Calculated properties

carbon substituting for oxygen near the interface of amorphous Al2O3 on amorphous In3GaZn2O8, 0.3 Å into the amorphous Al2O3 from interface 1; hybrid DFT (HSE06) (remark: one site in one model; a metastable level; this method missed its lab check); ε(-1/-2) − E_VBM, a-In3GaZn2O8 1.80 eV